First-principles data

## YScC [P2/m, monoclinic], uniaxially strained by +2.4% along [010], zero transverse strain
AM05 results
density of electronic states g(E) within roughly 0.2 eV on either side of the Fermi level: 0.947 states/eV per atom
strain-induced change in total energy: 5.607 meV per atom
stress along the uniaxial loading direction (positive for tension): 3.715 GPa

## ZnV2Ga4 [I4/mmm, tetragonal], at the lattice parameters of MgV2Ga4
DFT (r2SCAN) results
density of electronic states g(E) within roughly 0.2 eV on either side of the Fermi level: 0.414 states/eV per atom